We ran PBEsol on orthorhombic IrOs2Te6 (space group Pnma) (compare: mixture) and found that its PBEsol equilibrium volume is 23.36 Å³/atom and its formation energy calculated with the PBEsol functional is -0.140 eV/atom.
When Li3Y13O10N6 (space group P4/mmm) (compare: mixture) is calculated with PBEsol, the PBEsol equilibrium volume is 13.26 Å³/atom and the formation energy calculated with the PBEsol functional is -2.590 eV/atom.
When tetragonal Be2TeSe (space group I-42d) (compare: mixture) is calculated with PBEsol, the PBEsol equilibrium volume is 19.32 Å³/atom and the formation energy calculated with the PBEsol functional is -0.553 eV/atom.
When hexagonal Ni3InGa2 (space group P6/mmm) (compare: mixture) is calculated with PBEsol, the PBEsol equilibrium volume is 14.63 Å³/atom and the formation energy calculated with the PBEsol functional is -0.361 eV/atom.
When PtAg3 (space group Pm-3m) (compare: mixture) is calculated with PBEsol, the PBEsol equilibrium volume is 16.11 Å³/atom and the formation energy calculated with the PBEsol functional is 0.013 eV/atom.
We ran PBEsol on cubic Ca3NdO4 (space group Pm-3m) (compare: mixture) (remark: 4f levels left out) and found that its PBEsol equilibrium volume is 14.12 Å³/atom and its formation energy calculated with the PBEsol functional is -2.938 eV/atom.
When orthorhombic InAlO3 (space group Pnma) (compare: mixture) is calculated with PBEsol, the PBEsol equilibrium volume is 9.83 Å³/atom and the formation energy calculated with the PBEsol functional is -2.330 eV/atom.
When Dy2Ni3B6 (space group Cmmm) (compare: mixture) is calculated with PBEsol (remark: 4f levels left out), the PBEsol equilibrium volume is 10.24 Å³/atom and the formation energy calculated with the PBEsol functional is -0.619 eV/atom.